PET-OMAD-S+D3(BJ) (machine-learned potential) predicts that WMoTeSSe2 (space group Pm) has an E_f of -0.61 eV per atom.
SevenNet-l3i5 (machine-learned potential) predicts that orthorhombic SrCaC2O6 (space group Pmc21) has an E_f of -2.29 eV per atom.
r²SCAN+D3(BJ)-ATM predicts that tetragonal Sr2ZrTiO6 (space group I4/m) has an E_f of -3.56 eV per atom.
optB88-vdW gives a sheet of VSe2 (space group P-3m1) (1 layer) (remark: doubtful: it includes the strain energy of another functional's geometry) an E_f of -0.62 eV per atom.
MACE-MPA-0 (machine-learned potential) predicts that orthorhombic ThCoGa4 (space group Cmcm) has an E_f of -0.51 eV per atom.
LDA predicts that monoclinic TaNbWSe5S (space group Cm) (remark: doubtful: it includes the strain energy of another functional's geometry) has an E_f of -0.84 eV per atom.
LDA gives hexagonal V3Ta2NbC6 (space group P-6) (remark: doubtful: it includes the strain energy of another functional's geometry) an E_f of 0.00 eV per atom.
PET-OMAD-S (machine-learned potential) predicts that NbMoN2 (space group P-6m2) has an E_f of -0.84 eV per atom.
PET-OMat-S (machine-learned potential) gives orthorhombic SiSn (space group Imm2) an E_f of 0.16 eV per atom.
PBE+D4+SOC gives rhombohedral antimony telluride (space group R-3m) (remark: doubtful: it includes the strain energy of another functional's geometry) an E_f of -0.12 eV per atom. Experimentally, Sb2Te3 (R-3m) has a formation enthalpy of -56.5 kJ/mol, or -0.117 eV/atom (rhombohedral, 298 K).
LDA gives monoclinic Ir4PdPtNi2Si8 (space group Cm) (remark: doubtful: it includes the strain energy of another functional's geometry) an E_f of -0.66 eV per atom.
PBE gives hexagonal rhenium diboride (space group P63/mmc) (remark: doubtful: it includes the strain energy of another functional's geometry) an E_f of -0.46 eV per atom.
LDA gives monoclinic Ta3S4 (space group C2/m) (remark: doubtful: it includes the strain energy of another functional's geometry) an E_f of -1.16 eV per atom.
PET-OMAD-S (machine-learned potential) predicts that hexagonal BaAu5 (space group P6/mmm) has an E_f of -0.27 eV per atom.
PBEsol predicts that monoclinic InGaSc3AlN6 (space group Cm) has an E_f of -1.19 eV per atom.
PBE gives GeSiO4 (space group P21/c) (remark: doubtful: it includes the strain energy of another functional's geometry) an E_f of -2.07 eV per atom.